| Compound | Space group | Theory | Computed E_g [eV] |
|---|---|---|---|
| TaPd₃ | No. 59 | HISS | 0.00 |